We ran PET-OMAD-S (machine-learned potential) on Sc$_4$CS$_3$ (Cmmm) and found that its formation energy is -1.76 eV per atom.

We ran hybrid DFT (HSE06) on AgAu$_4$Ni (P4/mmm) (remark: doubtful: it includes the strain energy of another functional's geometry) and found that its formation energy is 0.04 eV per atom.

We ran DFT-LDA on In$_2$FeSe$_4$ (I-42m) (remark: doubtful: it includes the strain energy of another functional's geometry) and found that its formation energy is -0.29 eV per atom.

When BiPdAs (P2$_1$3) is calculated with DFT (r2SCAN), the formation energy is -0.24 eV per atom.

When PdRb$_2$Cl$_3$I (Amm2) is calculated with DFT (r2SCAN), the formation energy is -1.53 eV per atom.

When ilmenite-type ZnGeO$_3$ is calculated with DFT (PBEsol), the formation energy is -1.66 eV per atom.

When InAuLa (Pnma) is calculated with PET-OMAD-S (machine-learned potential), the formation energy is -0.77 eV per atom.

We ran DFT (r2SCAN) on WMnAl$_2$O$_8$ (Cmmm) and found that its formation energy is -2.61 eV per atom.

When Zr2VMnGe2 (P-4m2) is calculated with DFT-LDA (remark: doubtful: it includes the strain energy of another functional's geometry), the formation energy is -0.65 eV per atom.

When Ag$_2$SiSeTe$_2$ (Cmc2$_1$) is calculated with DFT (r2SCAN), the formation energy is -0.15 eV per atom.

We ran PET-OMAD-S (machine-learned potential) on TaTi$_2$Si$_4$Ge$_2$ (C2) and found that its formation energy is -0.57 eV per atom.

When YZnGa3 (I4mm) is calculated with DFT (PBEsol), the formation energy is -0.44 eV per atom.